Computed values

crystal & symmetry & system & theory & remark & result \\
\hline
InBi & #129 & r2SCAN structure & HSE06 & without dispersion, so weakly bound layers or chains may lie too far apart & a-axis ρ₀λ figure of merit in the constant-mean-free-path approximation 31.7 ×10⁻¹⁶ Ω m²; product of bulk resistivity and electron mean free path for current along c, with constant mean free path 44.5 ×10⁻¹⁶ Ω m²; ratio λ/⟨σ⟩ of mean free path to direction-averaged conductivity (constant λ) 35.1 ×10⁻¹⁶ Ω m² \\
Pt2Sn3 & #194 & r2SCAN structure & r2SCAN & - & a-axis ρ₀λ figure of merit in the constant-mean-free-path approximation 12.1 ×10⁻¹⁶ Ω m²; product of bulk resistivity and electron mean free path for current along c, with constant mean free path 28.6 ×10⁻¹⁶ Ω m²; ratio λ/⟨σ⟩ of mean free path to direction-averaged conductivity (constant λ) 14.9 ×10⁻¹⁶ Ω m² \\
W2N & #141 & r2SCAN structure & r²SCAN + spin-orbit coupling & the lattice has imaginary phonons at 295 K in one or more functionals & a-axis ρ₀λ figure of merit in the constant-mean-free-path approximation 8.38 ×10⁻¹⁶ Ω m²; product of bulk resistivity and electron mean free path for current along c, with constant mean free path 11.3 ×10⁻¹⁶ Ω m²; ratio λ/⟨σ⟩ of mean free path to direction-averaged conductivity (constant λ) 9.16 ×10⁻¹⁶ Ω m² \\
Hg3NbF6 & P-31m & r2SCAN structure & HSE06 & without dispersion, so weakly bound layers or chains may lie too far apart & a-axis ρ₀λ figure of merit in the constant-mean-free-path approximation 16.4 ×10⁻¹⁶ Ω m²; product of bulk resistivity and electron mean free path for current along c, with constant mean free path 103000 ×10⁻¹⁶ Ω m²; ratio λ/⟨σ⟩ of mean free path to direction-averaged conductivity (constant λ) 24.7 ×10⁻¹⁶ Ω m² \\
L21 ScNi2Ga & - & r2SCAN structure & HSE06 & - & ρ₀λ product (constant mean free path approximation) 8.56 ×10⁻¹⁶ Ω m² \\
fluorite-type PtGa2 & #225 & - & r2SCAN & not checked against measurements & ρ₀λ product (constant mean free path approximation) 8.14 ×10⁻¹⁶ Ω m² \\
Lu2Ni12P7 & #174 & r2SCAN structure & r2SCAN & - & a-axis ρ₀λ figure of merit in the constant-mean-free-path approximation 60.3 ×10⁻¹⁶ Ω m²; product of bulk resistivity and electron mean free path for current along c, with constant mean free path 13.7 ×10⁻¹⁶ Ω m²; ratio λ/⟨σ⟩ of mean free path to direction-averaged conductivity (constant λ) 28.3 ×10⁻¹⁶ Ω m² \\
RhGa3 & P42/mnm & r2SCAN structure & r2SCAN & - & a-axis ρ₀λ figure of merit in the constant-mean-free-path approximation 79.2 ×10⁻¹⁶ Ω m²; product of bulk resistivity and electron mean free path for current along c, with constant mean free path 40.2 ×10⁻¹⁶ Ω m²; ratio λ/⟨σ⟩ of mean free path to direction-averaged conductivity (constant λ) 59.8 ×10⁻¹⁶ Ω m² \\
Ru2NbAl & #225 & - & TASK & not checked against measurements; it has a gap in HSE06, so may be no metal & ρ₀λ product (constant mean free path approximation) 398 ×10⁻¹⁶ Ω m² \\
TlS & R-3m & r2SCAN structure & r²SCAN + spin-orbit coupling & without dispersion, so weakly bound layers or chains may lie too far apart; its Fermi surface is small, so slight doping could change this greatly; it has a gap, or nearly one, in some functional, so may be no metal & a-axis ρ₀λ figure of merit in the constant-mean-free-path approximation 502 ×10⁻¹⁶ Ω m²; product of bulk resistivity and electron mean free path for current along c, with constant mean free path 144 ×10⁻¹⁶ Ω m²; ratio λ/⟨σ⟩ of mean free path to direction-averaged conductivity (constant λ) 274 ×10⁻¹⁶ Ω m² \\
SrZn2Ge2 & #139 & r2SCAN structure & r2SCAN & - & a-axis ρ₀λ figure of merit in the constant-mean-free-path approximation 27.1 ×10⁻¹⁶ Ω m²; product of bulk resistivity and electron mean free path for current along c, with constant mean free path 39.3 ×10⁻¹⁶ Ω m²; ratio λ/⟨σ⟩ of mean free path to direction-averaged conductivity (constant λ) 30.3 ×10⁻¹⁶ Ω m² \\
V3B4 & #71 & - & RPBE & not checked against measurements & a-axis ρ₀λ figure of merit in the constant-mean-free-path approximation 8.00 ×10⁻¹⁶ Ω m²; ρ₀λ product along b (constant mean free path approximation) 10.1 ×10⁻¹⁶ Ω m²; product of bulk resistivity and electron mean free path for current along c, with constant mean free path 10.4 ×10⁻¹⁶ Ω m²; direction-averaged ρ₀λ product (constant mean free path approximation) 9.37 ×10⁻¹⁶ Ω m² \\
Li2PtSb & #216 & r2SCAN structure & PBEsol & - & ρ₀λ product (constant mean free path approximation) 11.6 ×10⁻¹⁶ Ω m² \\
AlB2-type MgB2 & P6/mmm & - & r²SCAN + spin-orbit coupling & not checked against measurements & a-axis ρ₀λ figure of merit in the constant-mean-free-path approximation 8.58 ×10⁻¹⁶ Ω m²; product of bulk resistivity and electron mean free path for current along c, with constant mean free path 11.0 ×10⁻¹⁶ Ω m²; direction-averaged ρ₀λ product (constant mean free path approximation) 9.26 ×10⁻¹⁶ Ω m² \\
Heusler ScCu2In & #225 & - & RPBE & not checked against measurements & ρ₀λ product (constant mean free path approximation) 13.7 ×10⁻¹⁶ Ω m² \\
ZrGeSb & P4/nmm & r2SCAN structure & PBEsol & - & a-axis ρ₀λ figure of merit in the constant-mean-free-path approximation 13.8 ×10⁻¹⁶ Ω m²; product of bulk resistivity and electron mean free path for current along c, with constant mean free path 58.9 ×10⁻¹⁶ Ω m²; ratio λ/⟨σ⟩ of mean free path to direction-averaged conductivity (constant λ) 18.5 ×10⁻¹⁶ Ω m² \\
LuAuSi & #187 & r2SCAN structure & HSE06 & - & a-axis ρ₀λ figure of merit in the constant-mean-free-path approximation 76.7 ×10⁻¹⁶ Ω m²; product of bulk resistivity and electron mean free path for current along c, with constant mean free path 92.9 ×10⁻¹⁶ Ω m²; ratio λ/⟨σ⟩ of mean free path to direction-averaged conductivity (constant λ) 81.4 ×10⁻¹⁶ Ω m² \\
CaNiN & #131 & r2SCAN structure & r2SCAN & - & a-axis ρ₀λ figure of merit in the constant-mean-free-path approximation 9.43 ×10⁻¹⁶ Ω m²; product of bulk resistivity and electron mean free path for current along c, with constant mean free path 343 ×10⁻¹⁶ Ω m²; ratio λ/⟨σ⟩ of mean free path to direction-averaged conductivity (constant λ) 14.0 ×10⁻¹⁶ Ω m² \\
LaAuIn & P-62m & r2SCAN structure & PBEsol & - & a-axis ρ₀λ figure of merit in the constant-mean-free-path approximation 41.6 ×10⁻¹⁶ Ω m²; product of bulk resistivity and electron mean free path for current along c, with constant mean free path 15.8 ×10⁻¹⁶ Ω m²; ratio λ/⟨σ⟩ of mean free path to direction-averaged conductivity (constant λ) 26.9 ×10⁻¹⁶ Ω m² \\
SrCu2As2 & #139 & r2SCAN structure & r2SCAN & - & a-axis ρ₀λ figure of merit in the constant-mean-free-path approximation 17.6 ×10⁻¹⁶ Ω m²; product of bulk resistivity and electron mean free path for current along c, with constant mean free path 24.2 ×10⁻¹⁶ Ω m²; ratio λ/⟨σ⟩ of mean free path to direction-averaged conductivity (constant λ) 19.4 ×10⁻¹⁶ Ω m² \\
YNiIn & P-62m & r2SCAN structure & LAK & - & a-axis ρ₀λ figure of merit in the constant-mean-free-path approximation 18.7 ×10⁻¹⁶ Ω m²; product of bulk resistivity and electron mean free path for current along c, with constant mean free path 8.97 ×10⁻¹⁶ Ω m²; ratio λ/⟨σ⟩ of mean free path to direction-averaged conductivity (constant λ) 13.7 ×10⁻¹⁶ Ω m² \\
CsRh2As2 & #139 & r2SCAN structure & PBEsol & - & a-axis ρ₀λ figure of merit in the constant-mean-free-path approximation 19.3 ×10⁻¹⁶ Ω m²; product of bulk resistivity and electron mean free path for current along c, with constant mean free path 112 ×10⁻¹⁶ Ω m²; ratio λ/⟨σ⟩ of mean free path to direction-averaged conductivity (constant λ) 26.7 ×10⁻¹⁶ Ω m² \\
ZrMoGe & #62 & r2SCAN structure, axes b < a < c & HSE06 & - & a-axis ρ₀λ figure of merit in the constant-mean-free-path approximation 20.3 ×10⁻¹⁶ Ω m²; ρ₀λ product along b (constant mean free path approximation) 35.0 ×10⁻¹⁶ Ω m²; product of bulk resistivity and electron mean free path for current along c, with constant mean free path 23.4 ×10⁻¹⁶ Ω m²; ratio λ/⟨σ⟩ of mean free path to direction-averaged conductivity (constant λ) 24.9 ×10⁻¹⁶ Ω m² \\
rocksalt ZrC & - & r2SCAN structure & LAK & - & ρ₀λ product (constant mean free path approximation) 32.4 ×10⁻¹⁶ Ω m² \\